Q: What does LDA give for BiSbSe3 (C2/m, #12)?
A: The calculated band gap is 0.00 eV.

Task: estimate the PBE result for the c-elemental silicon (001) surface (8.2 Å thick hydrogen-passivated film).
Answer: CBM depth below vacuum 3.66 eV

Q: What does LDA give for the CoNiCdGe (110) surface (P4mm, #99) (d_slab = 4.0 Å)?
A: The work function Φ is 4.64 eV.

Q: What does PBEsol give for the Ga2AlP3 (11-20) surface (P3m1, #156) (d_slab = 5.8 Å)?
A: The calculated E_g (direct) is 0.633 eV.